| Formula | Space group | System | Method | Remark | Result |
|---|---|---|---|---|---|
| the reaction Al(CH3)2F* → Al(CH3)2* + F* on W(110) | - | - | harmonic transition-state theory on optB88-vdW//rev-vdW-DF2 | the same calculation in rev-vdW-DF2 missed its lab check on barriers; a bond is so stretched that an adsorbate may be little more than its pieces | log10 of the forward rate constant in s⁻¹ (200 °C) 7.6; log10 of the forward rate constant in s⁻¹ (300 °C) 8.7; log10 of the forward rate constant in s⁻¹ (400 °C) 9.5 |
| MgNi2Sn | Fm-3m | - | r²SCAN | not checked against measurements | product ρλ of resistivity and mean free path (constant mean free path) 8.21 ×10⁻¹⁶ Ω m² |
| clean (10-10)-oriented AlN surface | - | surface Al atom (bonded to 3 N, and to S of the adsorbate; 0.1 Å above the adsorbate-free surface's top heavy atom) beside reacted H2S (split into SH (on Al) and H (on N)), adsorption density 1.08 nm⁻² | r2SCAN ΔSCF on r2SCAN+rVV10 geometries | its lab check passed, but had no case like this; its calibration, in a metal, may not carry over; other products may be lower | core-level Al 2p3/2 binding energy (from the vacuum level of the adsorbate-free surface, calibrated to one measured line) 78.06 eV |
| an O vacancy near the interface of amorphous Al2O3 on bixbyite In2O3(001) | - | 1.9 Å into the amorphous Al2O3 from interface 2, total charge +1, reaction: H in the O vacancy → the vacancy + H on a nearby anion | HISS + transition-state theory with a kT/h prefactor | one path at one site in one model; not checked against measurements | log10 of the zero-point-corrected forward rate per second (at 125 °C) -18.4; log10 of the zero-point-corrected forward rate per second (at 400 °C) -5.4 |
| Cu on Ta's site in amorphous TaC | - | mean over sites | r²SCAN | not checked against measurements; a learned potential made the glass | substitution energy (against bulk Cu and bulk Ta) 2.73 eV |
| germanium | - | defect pair of B on a lattice site and Sn on a lattice site (B<sub>Ge</sub>–Sn<sub>Ge</sub>), at the measured lattice, charge -1, atom: Sn with 1 B at 2.30 Å and 3 Ge at 2.61 Å, part of the defect | r²SCAN | - | Bader charge of Sn (ground state) 0.43 e |
| an isolated pair of neutral B and Cs atoms | - | lowest electronic state found, classical scattering by the repulsive part of the potential, by centre-of-mass energy | scalar-relativistic Hartree-Fock | not checked against measurements | momentum-transfer cross section (at 100 eV) 3.18 Å²; momentum-transfer cross section (at 300 eV) 1.68 Å² |
| alpha-quartz silica | P3<sub>2</sub>21 | interstitial H (H<sub>i</sub>), charge 0, spin 1/2, about C2 symmetry, nucleus: O with 2 Si at 1.61 Å, 2.72 Å from the atom with the most spin, mean of 2 alike | DD-PBE0 on HSE06 geometries | this charge is never the stable one | isotropic ¹⁷O hyperfine coupling a -1.68 MHz; axial ¹⁷O hyperfine coupling b (A∥ = a + 2b) -1.81 MHz; quadrupole coupling eQVzz/h of ¹⁷O -5.57 MHz; net spin on the atom (in its Voronoi cell) 0.008 electrons |